According to HSEsol, the (10-10) face of Rh3Mn2Sb in P-3m1, no. 164 (11.3 Å film) has a net spin moment of 1.6 μB per atom.

At the HISS level, the (100) surface of Cr2MnZnF8 in C2/m (6.8 Å film) (remark: not the ground state) shows a net spin moment of 1.1 μB per atom.

At the DFT-PBEsol level, Pd8Mn in I4/mmm, no. 139 shows a net spin moment of 0.6 μB per atom.

According to HSE12, the (10-10) face of HfMnSb2 in P-3m1, no. 164 (6.9 Å film) has a net spin moment of 1.1 μB per atom.

According to DFT-r2SCAN, the (001) face of GaPt3Fe in C2/c, no. 15 (4.4 Å film) has a net spin moment of 0.9 μB per atom.

According to DFT-r2SCAN, a slab model of the (100) surface of IrLaGeN (about 10 Å thick (on the ordered crystal's own axes), with Co for the outermost Ir) has a net spin moment of 0.1 μB per atom.

At the DFT-PBEsol level, the (001) face of Ni2PdCo2 in I4/mmm, no. 139 (8.8 Å film) shows a net spin moment of 1.1 μB per atom.

According to DFT-PBEsol, the (001) face of NbVO4 in I41/a, no. 88 (7.6 Å film) has a net spin moment of 0.3 μB per atom.